| crystal | case | theory | remark | change in adsorption energy from the clean surface (positive if weaker) [eV] |
|---|---|---|---|---|
| MoCl4* on Mo3Si(110) (Si-terminated) with 7.4 Cl per nm² pre-adsorbed | 1.35 nm² surface supercell | RPBE//rev-vdW-DF2 | the same calculation in rev-vdW-DF2 missed its lab check on clean surfaces; the layer rearranges into a higher form than its reference, and a lower one may exist; it may split as it lands | 3.67 |
| CHOH* on Ir(111) at an EtCp precoverage of 1.2 nm⁻² | 1.61 nm² surface supercell | optB88-vdW//rev-vdW-DF2 | the same calculation in rev-vdW-DF2 missed its lab check on clean surfaces; the clean surface's cell may differ in width | 0.11 |
| CH2 on Ru(0001) at an initial Cp coverage of 1.9 nm⁻² | 1.59 nm² surface supercell | r²SCAN+rVV10//rev-vdW-DF2 | the same calculation in rev-vdW-DF2 missed its lab check on clean surfaces; the clean surface's cell may differ in width | 0.11 |
| chd adsorbed on Mo(110) precovered with 2.3 (EtCp) per nm² | 1.75 nm² cell, chd: 1,3-cyclohexadiene | RPBE//rev-vdW-DF2 | the same calculation in rev-vdW-DF2 missed its lab check on clean surfaces; the clean surface's cell may differ in width | 2.33 |
| Ni(iPr-amd)2 adsorbed on Ni/Si-terminated NiSi(111) precovered with 2.6 H per nm² | 1.54 nm² cell, iPr-amd: N,N'-diisopropylacetamidinate | optB88-vdW//rev-vdW-DF2 | the same calculation in rev-vdW-DF2 missed its lab check on clean surfaces; the layer rearranges into a higher form than its reference, and a lower one may exist; it binds differently on the clean surface | 0.02 |
| Al(dmap)(CH3)2 adsorbed on Al/Ni-terminated NiAl(110) precovered with 2.4 dmap per nm² | 1.64 nm² cell, dmap: 1-dimethylamino-2-propoxide | optB88-vdW//rev-vdW-DF2 | the same calculation in rev-vdW-DF2 missed its lab check on clean surfaces; the layer has a lower arrangement that the search missed; it binds differently on the clean surface | 0.81 |
| RhCl(CO) on the (211) surface of rhodium precovered with 15.0 oxygen atoms per nm² | 1.07 nm² surface supercell | RPBE//rev-vdW-DF2 | the same calculation in rev-vdW-DF2 missed its lab check on clean surfaces; the surface itself rearranges; the layer rearranges into a higher form than its reference, and a lower one may exist; the search may have missed a lower arrangement of the layer; it binds differently on the clean surface | 1.48 |
| RhF6 adsorbed on Si-terminated MnP-type RhSi(011) (axes b < a < c) precovered with 7.6 CH3 per nm² | 1.58 nm² surface supercell | RPBE//rev-vdW-DF2 | the same calculation in rev-vdW-DF2 missed its lab check on clean surfaces; the layer rearranges into a higher form than its reference, and a lower one may exist; it may split as it lands; the search may have missed a lower arrangement of the layer | 2.71 |
| Cu(dmap)2 adsorbed on Al-terminated θ-CuAl2(001) precovered with 5.5 CH3 per nm² | 1.83 nm² cell, dmap: 1-dimethylamino-2-propoxide | r²SCAN+rVV10//rev-vdW-DF2 | the same calculation in rev-vdW-DF2 missed its lab check on clean surfaces; the surface itself rearranges; the layer rearranges into a higher form than its reference, and a lower one may exist; a bond is so stretched that an adsorbate may be little more than its pieces; the clean surface was searched harder than the layer | 1.26 |